Simulation summary

HISS+SOC gives a (100) thin film of N2SrTi (thickness ≈ 10 Å, Hf substituted for the outermost Ti) an IP of 3.7 eV. HSE06 gives a (11-20)-oriented surface of rhombohedral AlHRbSb (space group R3m) (film thickness 8.7 Å) an electron affinity (EA) of 2.3 eV.